Computed values

Task: estimate the DFT (LDA) result for Mg2Zn2SiGeO8 in Cm (remark: doubtful: it includes the strain energy of another functional's geometry).
Answer: energy of mixing from MgZnSiO4 and MgZnGeO4 in the Cm structure 1.252 meV/atom